{"compound": "Ba₃BiO₉Zr₂", "space_group": "P-3m1, trigonal", "method": "r2SCAN", "nearest neighbours (Zr–O) [Å]": 2.08, "nearest neighbours (Bi–O) [Å]": 2.21, "nearest neighbours (Ba–O) [Å]": 3.00}
{"compound": "Ir₃RuSi₄Zr₂", "space_group": "P-4m2, tetragonal", "method": "r2SCAN", "unscreened plasma energy of free electrons [eV]": 3.94, "least unscreened plasma energy over polarisations [eV]": 2.51, "lowest plasmon [eV]": 21.41, "sunlight absorbed by an opaque piece [%]": 48, "daylight through a 10 nm film [%]": 23, "width of hyperbolic range [eV]": 0.00}
{"compound": "Cu₂NiO₃", "space_group": "Pmmn, orthorhombic", "method": "r2SCAN+U", "computed least direct gap slope with log volume [eV]": 0.04, "log moment slope with log volume": 0.12, "hydrostatic bulk modulus [GPa]": 116}
{"compound": "NiPtSi₂Sr", "space_group": "I-4m2, tetragonal", "method": "r2SCAN", "width of hyperbolic range [eV]": 0.00, "mean interband ε2 from 800 to 2500 nm": 26}
{"compound": "KPbRbS₂", "space_group": "C2/m, monoclinic", "method": "r2SCAN+rVV10", "mean Bader basin volume (Rb) [Å³]": 29.7, "mean Bader basin volume (K) [Å³]": 22.8, "mean Bader basin volume (Pb) [Å³]": 32.8, "mean Bader basin volume (S) [Å³]": 40.2}
{"compound": "BPd₆Sc₂", "space_group": "Fm-3m, cubic", "method": "r2SCAN", "nearest neighbours (Pd–B) [Å]": 2.09, "nearest neighbours (Sc–Pd) [Å]": 2.88}
{"compound": "Cl₅K₂Ni", "space_group": "I4mm, tetragonal", "method": "r2SCAN+U+rVV10 shifted to the HSE06 gap", "refractive index at long wavelengths": 2.24, "electronic permittivity": 5.01, "refractive index at 589 nm": 1.39, "birefringence at long wavelengths": 0.553, "birefringence at 589 nm": 0.104, "onset of direct absorption at 1 per μm [eV]": 1.43}
{"compound": "CoF₆Fr₂Tl", "space_group": "Immm, orthorhombic", "method": "r2SCAN+U", "electron density of states mass [m_e]": 25, "effective density of conduction states at 300 K [per cm³]": 3.1e+21, "distance to the next conduction band of its spin [eV]": 0.24, "hole mass [m_e]": 1.1, "hole density of states mass [m_e]": 1.4, "effective density of valence states at 300 K [per cm³]": 4e+19}